Computed values

We ran PBEsol on rescaled r²SCAN geometries (VASP) on interstitial copper at an intrinsic stacking fault on the (111) plane of C (No. 227) (q = +1) (remark: not checked against measurements) and found that its segregation energy (on the lowest site in the fault, negative if bound) is -1.199 eV.